| crystal | space group | system | functional | remark | width of the magnon spectrum calculated by linear response [meV] |
|---|---|---|---|---|---|
| Cu3La2Ca2O8 | I4/mmm, No. 139 | - | r2SCAN linear response | above the gap, and may be far too high | 589 |
| MnNiAc2O6 | R-3, No. 148 | transition: Curie | r2SCAN+U linear response | - | 265 |